Computed values

Ti3C2N (I4/mmm) by r2SCAN => ρ × λ parallel to the c axis 11.75 10⁻¹⁶ Ω m²
Ru2Rh (R32) by r2SCAN => ρ × λ parallel to the c axis 5.958 10⁻¹⁶ Ω m²
RuBaAs2 (R-3m) by r2SCAN => ρ × λ parallel to the c axis 66.81 10⁻¹⁶ Ω m²
ScO (P63/mmc) by r2SCAN => ρ × λ parallel to the c axis 6.241 10⁻¹⁶ Ω m²
PtTiSi (P63mc), constrained to the TiCoSi lattice by PBEsol => ρ × λ parallel to the c axis 17.78 10⁻¹⁶ Ω m²
AgZrNb (I4mm) by PBEsol => ρ × λ parallel to the c axis 12.94 10⁻¹⁶ Ω m²
Nb2Ru (I4/mmm) by r2SCAN (remark: doubtful) => ρ × λ parallel to the c axis 10.64 10⁻¹⁶ Ω m²
CoTa2 (I4/mcm) by r2SCAN => ρ × λ parallel to the c axis 12.70 10⁻¹⁶ Ω m²
Pd2LaCaAs2 (P-3m1) by PBEsol => ρ × λ parallel to the c axis 492.7 10⁻¹⁶ Ω m², ν (Hill average) 0.318, polycrystalline longitudinal sound velocity 4.351 km/s, speed of sound (shear waves, polycrystal) 2.249 km/s, θD from the mean sound velocity 270.9 K
Sc2AuIn (P4/mmm) by r2SCAN => ρ × λ parallel to the c axis 11.05 10⁻¹⁶ Ω m²
Sn2GaAuBa (I4mm) by r2SCAN => ρ × λ parallel to the c axis 32.82 10⁻¹⁶ Ω m²
Ta2Mo3Ni (R-3m), on the lattice of Ta2V3Ni by PBEsol => ρ × λ parallel to the c axis 9.490 10⁻¹⁶ Ω m²